Computed values

[DFT (r2SCAN)] Zr3Ru (space group Cmcm), (130) surface: specific surface energy = 1.73 J m-2
[r2SCAN+rVV10] Mg2CdTeSe2 (space group Cmc21), (100) surface: specific surface energy = 0.44 J m-2
[DFT (r2SCAN)] NiAs-type ScTe (space group P63/mmc), (10-11) surface: specific surface energy = 0.79 J m-2
[DFT (r2SCAN)] Al2Te3 (space group Cc), (100) surface (remark: may be polar): specific surface energy = 0.40 J m-2
[r2SCAN+rVV10] Ba3Sb2S7 (space group C2/c), (20-1) surface: specific surface energy = 0.45 J m-2
[DFT (r2SCAN)] SmNbB4 (space group P6/mmm), (10-12) surface: specific surface energy = 2.36 J m-2
[r2SCAN+rVV10] arsenopyrite-type FeAsTe, (11-1) surface, no spin: specific surface energy = 1.38 J m-2
[DFT (r2SCAN)] RbLaSe4 (space group P4/nbm), (310) surface: specific surface energy = 0.46 J m-2
[DFT (r2SCAN)] BaCd(CO3)2 (space group R-3), (11-26) surface (remark: perhaps lowered by a distortion): specific surface energy = 0.52 J m-2
[DFT (r2SCAN)] alpha-Mg3N2, (111) surface: specific surface energy = 1.24 J m-2
[DFT (r2SCAN)] LaNi2In2 (space group P4/nmm), (112) surface, no spin: specific surface energy = 1.04 J m-2
[DFT (r2SCAN)] Sc6CoSb2 (space group P-62m), (10-10) surface: specific surface energy = 1.06 J m-2
[DFT (r2SCAN)] Cu2SnSe2S (space group Cmc21), (001) surface: specific surface energy = 0.29 J m-2
[DFT (r2SCAN)] Hf2Pd (space group I4/mcm), (211) surface: specific surface energy = 1.79 J m-2
[DFT (r2SCAN)] L21 Co2FeSn, (110) surface: specific surface energy = 1.72 J m-2
[r2SCAN+rVV10] Ba2SrSb2 (space group P21/c), (11-1) surface: specific surface energy = 0.60 J m-2
[r2SCAN+rVV10] P (space group P-1), (01-2) surface: specific surface energy = 0.16 J m-2
[r2SCAN+rVV10] AgCdGaTe3 (space group C2221), (010) surface: specific surface energy = 0.44 J m-2
[r2SCAN+rVV10] Mg2PtO4 (space group P4322), (110) surface (remark: may be polar): specific surface energy = 2.12 J m-2
[DFT (r2SCAN)] Mg2CdZn2Se5 (space group Imm2), (010) surface: specific surface energy = 0.41 J m-2
[r2SCAN+rVV10] In2SnTe (space group I-42d), (110) surface: specific surface energy = 0.48 J m-2
[DFT (r2SCAN)] ZrCoP (space group Pnma), (112) surface, no spin: specific surface energy = 2.13 J m-2
[DFT (r2SCAN)] Zr2NbSi2 (space group P4/mbm), (210) surface: specific surface energy = 2.50 J m-2
[r2SCAN+rVV10] LaMoO4 (space group C2/c), (11-1) surface: specific surface energy = 1.08 J m-2